Simulation summary

Formula	Space group	System	Method	Remark	Result
ZrTiTe4	P2/m, #10	-	r²SCAN+rVV10	-	N(E) within ~0.4 eV of E_F 0.390 states/eV per atom
Hf2Pt2Se5Te3	Pm, #6	neutral vacant platinum site (Va_{Pt}) (next to 3 Se and 3 Te), 24-atom host supercell	HSE06+D3(BJ)	-	N(E) within ~0.4 eV of E_F 0.176 states/eV per atom
TaMoCo4Pt2	Amm2, #38	neutral tantalum-on-platinum antisite (Ta_{Pt}) (site 1 of 2), 32-atom host supercell	r²SCAN+rVV10	-	N(E) within ~0.4 eV of E_F 0.627 states/eV per atom; spin polarization around the Fermi energy 3.88 %; net μ_spin per cell 14.93 μB; maximum local spin moment 1.262 μB
Ca2Ru3CoB4	P-4m2, #115	substitutional palladium impurity at the ruthenium site (Pd_{Ru}) (site 3 of 3), 1/12 substitution	r²SCAN+rVV10	-	N(E) within ~0.4 eV of E_F 0.401 states/eV per atom
Sr5Zn6	Cmmm, #65	neutral vacant zinc site (Va_{Zn}) (site 1 of 3), 33-atom host supercell	r²SCAN+SOC	-	N(E) within ~0.4 eV of E_F 0.799 states/eV per atom
Pd8AuZn2	Immm, #71	substitutional cadmium impurity at the zinc site (Cd_{Zn}), 1/6 substitution	HSE06	-	N(E) within ~0.4 eV of E_F 0.620 states/eV per atom
MgY4AuZn2	R-3m, #166	-	r²SCAN+rVV10	-	N(E) within ~0.4 eV of E_F 0.683 states/eV per atom
Mg4YCu	Cmmm, #65	substitutional lead impurity at the magnesium site (Pb_{Mg}) (site 2 of 6), 1/32 substitution	MS0	-	N(E) within ~0.4 eV of E_F 0.501 states/eV per atom
CaAg2TeSe4	Imma, #74	neutral vacant silver site (Va_{Ag}) (site 2 of 2), 32-atom host supercell	PBEsol	-	N(E) within ~0.4 eV of E_F 0.493 states/eV per atom
NiAl	I4_1/amd, #141	-	LDA	-	N(E) within ~0.4 eV of E_F 0.273 states/eV per atom
SrNi2Zn3	P6/mmm, #191	substitutional silver impurity at the nickel site (Ag_{Ni}), 1/12 substitution	LDA	-	N(E) within ~0.4 eV of E_F 0.512 states/eV per atom
UPS	P4/nmm	Br substituting for S, 12.5% Br	LDA	-	N(E) within ~0.4 eV of E_F 1.846 states/eV per atom; spin polarization around the Fermi energy 51.92 %; net μ_spin per cell 15.04 μB; maximum local spin moment 1.875 μB
Ca4Y3ScTe8	R-3m, #166	substitutional zirconium impurity at the yttrium site (Zr_{Y}), 1/6 substitution	HSE06	-	N(E) within ~0.4 eV of E_F 0.330 states/eV per atom
NbMo2Si6	C222, #21	neutral vacant silicon site (Va_{Si}) (next to 4 Mo, 1 Nb and 5 Si), 36-atom host supercell	HSE06	-	N(E) within ~0.4 eV of E_F 0.277 states/eV per atom
GdPd2O4	I41/a	neutral B interstitial, 28-atom cell	r2SCAN	-	N(E) within ~0.4 eV of E_F 0.165 states/eV per atom; spin polarization around the Fermi energy -16.15 %; net μ_spin per cell 28.93 μB; maximum local spin moment 6.923 μB
Ca2Rh4GaSn3	C222, #21	substitutional lead impurity at the tin site (Pb_{Sn}) (4-fold site), 1/9 substitution	r2SCAN	-	N(E) within ~0.4 eV of E_F 0.470 states/eV per atom
Ta4W3Ru	Pmmm, #47	neutral nitrogen in an interstitial position (N_{i}), 32-atom host supercell	MVS	-	N(E) within ~0.4 eV of E_F 0.453 states/eV per atom
CaRh4P3	P4/mmm, #123	neutral vacant phosphorus site (Va_{P}) (8-fold site), 32-atom host supercell	rev-vdW-DF2	-	N(E) within ~0.4 eV of E_F 0.354 states/eV per atom
TiVInC	P63mc	neutral C vacancy, 32-atom cell	r²SCAN+D3(BJ)-ATM	doubtful: the cells may be in different spin or electronic states, so their differences needn't come from the stated change	N(E) within ~0.4 eV of E_F 0.527 states/eV per atom; net μ_spin per cell 5.545 μB
CaPt3Al2	P6/mmm, #191	-	HSEsol	doubtful	N(E) within ~0.4 eV of E_F 0.203 states/eV per atom
Zr2PtGa2	P4/mbm, #127	-	r²SCAN+D3(BJ)+SOC	-	N(E) within ~0.4 eV of E_F 0.368 states/eV per atom
TiAl2	Cmmm	-	HSE06	-	N(E) within ~0.4 eV of E_F 0.323 states/eV per atom
Cu3SbS4	Pmn21	Nb substituting for Sb, 1 in 4	PBEsol	-	N(E) within ~0.4 eV of E_F 0.256 states/eV per atom
antiperovskite La3InO	Pm-3m	Cd substituting for In, 1 in 8	r2SCAN	-	N(E) within ~0.4 eV of E_F 0.643 states/eV per atom
MgSc2Ge2	P4/mbm, #127	-	v2-sregTM	-	N(E) within ~0.4 eV of E_F 0.359 states/eV per atom
La6Ir2CoAu	R3, #146	-	HSE06	-	N(E) within ~0.4 eV of E_F 0.639 states/eV per atom
BaAgAlGe2	I-4m2, #119	neutral aluminum-on-silver antisite (Al_{Ag}), 25-atom host supercell	MGGAC	-	N(E) within ~0.4 eV of E_F 0.307 states/eV per atom
TaNbCo4	P-6m2	-	PBEsol	-	N(E) within ~0.4 eV of E_F 1.447 states/eV per atom; spin polarization around the Fermi energy -3.62 %; maximum local spin moment 0.233 μB
TiMo2Ge6	C222, #21	substitutional arsenic impurity at the germanium site (As_{Ge}) (next to 5 Ge, 2 Mo and 3 Ti), 1/24 substitution	r2SCAN	-	N(E) within ~0.4 eV of E_F 0.382 states/eV per atom
Ta4CoAl	P4/mcc, #124	-	HSE06	-	N(E) within ~0.4 eV of E_F 0.594 states/eV per atom
MgZr6Bi2	P31m	neutral Bi vacancy, 27-atom cell	LDA	-	N(E) within ~0.4 eV of E_F 1.044 states/eV per atom
hexagonal Pd2Ge	P-62m	Ag substituting for Pd (11-fold site), 8.33% Ag	PBEsol	-	N(E) within ~0.4 eV of E_F 0.194 states/eV per atom